Calculated properties

We ran r²SCAN on Pb₃O₂(OH)₂ in R3c, rhombohedral and found that its density-of-states mass of the electrons is 0.45 mₑ, its density-of-states mass of the holes is 11.26 mₑ, its mean hole mass in r2SCAN is 5.23 mₑ, its electrons' least distance to the next band, among the states near their edge is 0.84 eV, its electron mass in the lightest direction is 0.42 mₑ and its electron mass in the heaviest direction is 0.48 mₑ.